DFT results

When the surface reaction CH₄_ads → CH₃_ads + H_ads on single-crystal Ru(0001) is calculated with harmonic transition-state theory on optB88-vdW//rev-vdW-DF2 (remark: the same calculation in rev-vdW-DF2 missed its lab check on barriers), the log10 of the forward rate constant in s⁻¹ at 200 °C is 4.6, the log10 of the forward rate constant in s⁻¹ at 300 °C is 5.7, the log10 of the forward rate constant in s⁻¹ at 400 °C is 6.5, the log10(k_rev/s⁻¹) at 300 °C, per site at unit coverages is 5.0 and the log10 of the reactive sticking probability at 300 °C is -5.3.